First-principles data

1. monoclinic LaSnF<sub>7</sub> (P2<sub>1</sub>/c): r2SCAN conduction-band effective mass 0.98 m_e
2. hexagonal ScIrSn (P-62m): r2SCAN spectral reflectance R(λ) at 450 nm 48 %, spectral reflectance R(λ) at 550 nm 47 %, spectral reflectance R(λ) at 633 nm 45 %, spectral reflectance R(λ) at 650 nm 45 %
3. Ti3GaN (Pm-3m): r2SCAN bare plasma frequency ω<sub>pl</sub> 1.91 eV, Fermi velocity v<sub>F</sub> (rms) 1.59 ×10⁵ m/s, ρ·λ 22.5 ×10⁻¹⁶ Ω m²
4. tetragonal AgTaF<sub>6</sub> (P4<sub>2</sub>/mcm): r2SCAN bulk modulus B<sub>0</sub> 41 GPa